{"formula": "reaction Ru(C6H6)(chd)(g) + Al(CH3)3(g) → RuAl(s) + 37/18 C6H6(g) + 8/3 CH4(g)", "case": "chd: 1,3-cyclohexadiene", "xc": "ωB97M-V with measured sublimation enthalpies and rev-vdW-DF2's formation energy of the solid", "remark": "this method missed its lab check", "298 K reaction enthalpy [eV]": -4.02}
{"formula": "reaction Al(CH3)2Cl* → Al(CH3)Cl* + CH3* on the Al/Rh termination of RhAl(110) precovered by CH3 at 7.9 per nm²", "case": "in-plane cell area 1.01 nm²", "xc": "harmonic transition-state theory on rev-vdW-DF2", "remark": "this method missed its lab check on clean surfaces' barriers; may be too fast, as any rise to the separated fragments isn't counted", "log₁₀ of the forward rate constant k_f (s⁻¹) at 200 °C": -16.7, "log₁₀ of the forward rate constant k_f (s⁻¹) at 300 °C": -12.1, "log₁₀ of the forward rate constant k_f (s⁻¹) at 400 °C": -8.8, "log₁₀ of the reaction probability per gas-surface collision at 300 °C, without blocking by the layer": -24.7}
{"formula": "an O dangling bond (backed by two Hf) with added H near the interface of amorphous HfO2 on monolayer WS2", "case": "1.5 Å into the amorphous HfO2 from interface 2", "xc": "HSE06+D3(BJ)", "remark": "one site in one model; shallow levels aren't counted; a lower structure may be missing", "stable net charge for a Fermi energy anywhere between the band edges of the WS2 monolayer [e]": 0.00}
{"formula": "a-In-Zn-O (cation ratio In:Zn = 1:2)", "case": "Zn atom (with a share of the trapped electrons; neighbours O at 1.92 and 1.94 Å; nearest metal In at 2.69 Å; 1.75 Å from the defect) at an O vacancy (charge 0; the missing O was bonded to 1 In and 3 Zn; nearest metals Zn at 1.7 Å, In at 2.4 Å, Zn at 2.4 Å, Zn at 2.7 Å and Zn at 3.0 Å)", "xc": "LAK on r2SCAN geometries", "remark": "such values missed their lab check; a learned potential made the glass", "electric quadrupole interaction constant C_Q(⁶⁷Zn) [MHz]": 44.7, "quadrupolar asymmetry parameter η_Q": 0.12}
{"formula": "ordered Hf0.5Zr0.5O2", "sg": "Pc, No. 7", "case": "oxygen-site nitrogen (N_O), O site, CN = 2 Hf + 2 Zr, ⟨d⟩ = 2.19 Å, M = 0 μB (q = +7) and 1 μB (q = +6), metastable geometry for q = +6", "xc": "DD-r2SCAN", "remark": "it has rearranged away from the named sites; one charge is never the lowest (negative U); an unsure charge correction; a lower structure may be missing; the host also self-traps holes; such values missed their lab check", "vertical luminescence energy for valence-band hole capture, initial defect charge +6 [eV]": 2.88, "vertical optical ionization energy, hole to the valence band, initial charge state +7 [eV]": 5.17}
{"formula": "α-cristobalite SiO2(101) with 2.4 OSiMe3 and 2.4 OH per nm²", "case": "O atom (in a molecule with no bond to the surface; bonded to H and C; donating an H bond to O) of intact adsorbed CF3COOH, coverage 0.61 per nm²", "xc": "PBEsol ΔSCF on r2SCAN+rVV10 geometries", "remark": "not checked against measurements; one of several forms of this termination; at best metastable, as a reacted form is lower", "O 1s binding energy shift relative to O bonded to H and C in gas-phase CF3COOH [eV]": -2.13}
{"formula": "a-InGaZnO (In:Ga:Zn = 2:3:1)", "case": "O atom (neighbours Ga at 1.81 Å (which has 3 O), Ga at 2.08 Å (5 O), In at 2.12 Å (5 O); 2.86 Å from the defect) at an O vacancy with one H 2.3 Å away (charge 0; as H on metal; the missing O was bonded to 2 In and 1 Ga; the metals nearest to the vacant site are Ga at 1.6 Å, In at 1.9 Å, In at 3.3 Å, In at 3.4 Å and Ga at 3.6 Å)", "xc": "LAK on r2SCAN geometries", "remark": "not checked against measurements; a learned potential made the glass; this form is never the stable one in HSE06", "isotropic ¹⁷O hyperfine constant a_iso [MHz]": -54.8, "smallest-magnitude ¹⁷O A-tensor principal component [MHz]": -37.4, "intermediate-magnitude principal value of the ¹⁷O hyperfine tensor [MHz]": -38.1, "principal ¹⁷O hyperfine coupling constant of largest magnitude [MHz]": -88.8}
{"formula": "unsupported (101) thin film of I41/amd anatase TiO2 with a thickness of 6 metal-atom layers", "case": "1 Ce (on Ti) per 39 Å² 2×1 cell, clean faces, dopants in the first cation layer", "xc": "r2SCAN+rVV10", "remark": "not checked against measurements", "solution energy (taking up fluorite CeO2 and giving off rutile TiO2) [eV per Ce]": 1.085, "E_vac offset change vs. undoped film (dopant-side face − far face) [eV]": -1.47}
{"formula": "monoclinic ZrO2", "sg": "P21/c", "case": "Os on Zr's site, charge -3, spin 1/2, about C1 symmetry", "xc": "DD-PBE0 on HSE06 geometries", "remark": "this charge is never the stable one", "total oxygen spin population [electrons]": 0.16, "total osmium spin population [electrons]": 0.90, "total zirconium spin population [electrons]": -0.06}
{"formula": "indium phosphide", "case": "cadmium-hydrogen pair (Cd_In–H_i), charge 0, atom: P with 1 Cd at 2.48 Å and 3 In at 2.54 to 2.55 Å, 2.5 Å from the defect", "xc": "r2SCAN ΔSCF", "remark": "such values missed their lab check, which had only other elements; one k-point can split like atoms by about 0.3 eV", "P 2p binding energy shift with respect to the pristine bulk [eV]": -0.15, "initial-state component of the phosphorus 2p XPS chemical shift, referenced to the defect-free host [eV]": -0.17, "final-state contribution to the P 2p core-level shift relative to the perfect crystal [eV]": 0.02}
{"formula": "the reaction Pt(CH2CHCH2)2* → Pt(CH2CHCH2)* + CH2CHCH2* on Si-terminated PtSi(011) (axes b < a < c) precovered with 5.7 I per nm²", "case": "1.58 nm² cell", "xc": "harmonic transition-state theory on RPBE//rev-vdW-DF2", "remark": "the layer rearranges into a higher form than its reference, and a lower one may exist; may be too fast, as any rise to the separated fragments isn't counted", "log₁₀ of the reaction probability per gas-surface collision at 300 °C, without blocking by the layer": -30.2}
{"formula": "germanium", "case": "tin-fluorine pair (Sn_Ge–F_i), at the measured lattice, charge +1, atom: Sn with 1 F at 2.08 Å and 3 Ge at 2.55 to 2.57 Å, part of the defect", "xc": "r2SCAN ΔSCF", "remark": "such values missed their lab check, which had only other elements; one k-point can split like atoms by about 0.3 eV", "Sn 3d binding energy minus that of tin substituting for germanium in charge state 0 [eV]": 0.81, "Sn 3d initial-state CLS vs. Sn_Ge (q = 0) [eV]": 0.70, "final-state contribution to the Sn 3d core-level shift relative to Sn on the Ge site in charge state 0 [eV]": 0.11}
{"formula": "a-In-Zn-O (cation ratio In:Zn = 1:1)", "case": "Zn atom (neighbours O at 1.95, 1.96, 2.05 and 2.18 Å; H at 1.83 Å; nearest metal Zn at 2.76 Å; 1.83 Å from the defect) at an O vacancy with one H 4.6 Å away (charge -1; as H on metal; the missing O was bonded to 3 In and 1 Zn; the metals nearest to the vacant site are In at 1.7 Å, In at 2.3 Å, In at 2.5 Å, In at 2.5 Å and Zn at 3.5 Å)", "xc": "HSE06 ΔSCF on r2SCAN geometries", "remark": "not checked against measurements; a learned potential made the glass; it may ionize in a larger cell; metals trap two of the electrons, and in HSE06 such forms are almost never as stable as charge +1; without the cell's charged background, about 0.2 eV higher per unit of positive charge", "Zn 2p core-level shift (CLS) from the mean Zn binding energy in the pristine film [eV]": -0.26}
{"formula": "hydroxylated m-HfO2(-111) with terminal and bridging OH coverages of 2.3 and 2.3 nm⁻²", "case": "surface Hf atom (bonded to 6 O, and to N of the adsorbate; 1.8 Å below the adsorbate-free surface's top heavy atom) beside the adsorbed product of the step O-H* + O-Sn(NMe2)3* → (O)2Sn(NMe2)2* + HNMe2 (earlier: Sn(NMe2)4 binds at O-H and loses NMe2 as HNMe2), areal coverage of 0.76 per square nanometer", "xc": "r2SCAN ΔSCF on r2SCAN+rVV10 geometries", "remark": "its lab check passed, but had no case like this; its calibration, in a metal, may not carry over; the product may have lower forms; less sure for a transition metal in a compound", "BE(Hf 4f7/2) relative to E_vac of the surface prior to adsorption (single-line experimental calibration) [eV]": 21.39}
{"formula": "rutile germania", "case": "aluminum-silicon pair (Al_Ge–Si_Ge), charge -1, atom: Al with 6 O at 1.89 to 1.91 Å, part of the defect", "xc": "HSE06 ΔSCF on r2SCAN geometries", "remark": "such values missed their lab check, which had only other elements", "Al 2p binding energy minus that of aluminum substituting for germanium in charge state -1 [eV]": 0.10}
{"formula": "β-phase Si3N4(0001) at coverages of 6.0 NH2 nm⁻² and 6.0 NH nm⁻²", "case": "reaction B-N-H* + Ti(NMe2)4 → B-N-Ti(NMe2)3* + HNMe2 (next cycle's ligand exchange; following N-H* + BCl3 → N-BCl2* + HCl and then N-BCl2* + NH3 → N-BCl(NH2)* + HCl and then N-BCl(NH2)* + NH3 → N-B(NH2)2* + HCl; the grafted B is bonded to one NH of the surface), in-plane supercell area of 1.50 nm²", "xc": "rev-vdW-DF2//r2SCAN+rVV10", "remark": "r2SCAN+rVV10 missed its lab check on barriers", "E(TS) − E(adsorbed reactants) [eV]": 0.62, "transition state energy E_TS referenced to the non-interacting reactants [eV]": -0.03, "reverse energy barrier from the product state before desorption [eV]": 0.79, "effective barrier with desorption included (largest climb from any state to a later one along the reaction path) [eV]": 0.62}
{"formula": "gas-phase abstraction Cu(iPr-amd) + O → Cu(CH3CH(CH2)NC(CH3)NCH(CH3)CH3) + OH", "case": "iPr-amd: N,N'-diisopropylacetamidinate", "xc": "ωB97M-V//ωB97X-D3(BJ)", "Eckart κ(T) for the highest transition state at T = 100 °C": 1, "Eckart κ(T) for the highest transition state at T = 200 °C": 1, "Eckart κ(T) for the highest transition state at T = 300 °C": 1, "Eckart κ(T) for the highest transition state at T = 400 °C": 1}
{"formula": "non-crystalline InGaZnO4 carrying 6.9 OH per nm² of surface", "case": "surface Ga atom (bonded to 3 O, and to N of the adsorbate; 0.9 Å below the adsorbate-free surface's top heavy atom) beside reacted Hf(NEtMe)4 (turned into C12H33HfN4 (with H from the slab, on Ga and O)), areal coverage of 0.43 per square nanometer", "xc": "HSE06 ΔSCF on r2SCAN+rVV10 geometries", "remark": "its lab check passed, but had no case like this; one small patch, and a learned potential made the glass; the surface is metastable, as it has a lower form; other products may be lower", "XPS chemical shift of Ga 2p3/2 from the substrate component [eV]": 0.20}
{"formula": "gallium nitride", "case": "arsenic-calcium pair (As_N–Ca_Ga), charge 0, spin 1/2, about C3v symmetry, nucleus: Ca with 4 N at 2.19 to 2.50 Å and 1 As at 2.63 Å, part of the defect, 2.63 Å from the atom with the most spin", "xc": "r2SCAN on HSE06 geometries", "calcium-43 NQCC [MHz]": -6.41, "Voronoi spin population of the atom [electrons]": 0.087}
{"formula": "amorphous Ga-Zn oxide (Ga:Zn = 5:1)", "case": "Ga atom (bonded to 6 O; 2.85 Å from the defect) at interstitial H (charge -1; as a hydroxyl; nearest metals Ga at 2.4 Å, Ga at 2.5 Å, Ga at 2.8 Å, Ga at 3.0 Å and Ga at 3.2 Å)", "xc": "r²SCAN", "remark": "such values missed their lab check; a learned potential made the glass; metals trap two of the electrons; includes a lasting rearrangement of the glass", "C_Q(⁷¹Ga) [MHz]": -14.0, "quadrupolar asymmetry parameter η_Q": 0.41}
{"formula": "O vacancy with added 2 H near the interface of SiO2 on Si(001) (model 3)", "case": "a-SiO2 side of interface 1, d = 1.8 Å", "xc": "HISS", "remark": "one site in one model; one charge is only metastable; the passivant doesn't stay bonded at the defect; its depth differs with its charge; the same calculation in HSE06 missed its lab check", "+2/0 trap level above the silicon valence band edge [eV]": -1.10, "+1/0 trap level above the silicon valence band edge [eV]": -2.99}
{"formula": "sinoite (disilicon dinitride oxide)", "case": "fluorine-phosphorus pair (F_O–P_Si), charge 0, C1 symmetry, atom: the defect's F, with 1 Si as neighbours", "xc": "r²SCAN", "largest eigenvalue of the on-site force-constant matrix (all other atoms held fixed) [eV/Å²]": 35.9, "on-site IFC (intermediate axis, other atoms fixed) [eV/Å²]": 3.61, "self-force constant along the softest principal axis with the rest of the lattice frozen [eV/Å²]": 2.86}
{"formula": "beta-gallium(III) oxide", "case": "vacancy-hydrogen pair (V_Ga–H_i), 4-coordinate Ga site, mean Ga–O bond length 1.84 Å, spin-only moments 1 μB (charge -1) and 0 μB (charge -2), charge -2 in a higher-lying local minimum", "xc": "r²SCAN", "remark": "such energies were too low in their lab check", "vertical emission energy for radiative electron capture at charge state -1 [eV]": 0.49, "optical ionization energy (vertical) for electron detrapping from charge -2 [eV]": 2.55}
{"formula": "a-InGaZnO (In:Ga:Zn = 5:1:6)", "case": "Zn atom (bonded to 5 O; 2.74 Å from the defect) at an O vacancy holding two H (charge +2; as one H on metal and a hydroxyl; the missing O was bonded to 1 In and 2 Zn; nearest metals Zn at 1.9 Å, Zn at 2.0 Å, In at 2.2 Å, Zn at 2.7 Å and Zn at 3.1 Å)", "xc": "r²SCAN", "remark": "such values missed their lab check; a learned potential made the glass; the sign means little, as η is near 1", "electric quadrupole interaction constant C_Q(⁶⁷Zn) [MHz]": 24.3, "quadrupolar asymmetry parameter η_Q": 0.98}